Computed values

NiAl [Pm-3m], La on Al's site
functional: r2SCAN
magnetic moment of La: 0 μB
relaxation volume: 20.1 Å³
shortest La-Ni distance: 2.64 Å
shortest La-Al distance: 3.00 Å